DFT results

| Crystal | Symmetry | Theory | Remark | Electron effective mass [m_e] |
|---|---|---|---|---|
| orthorhombic bismuth metasilicate | Cmc2$_{1}$, No. 36 | r2SCAN meta-GGA | doubtful | 0.46 |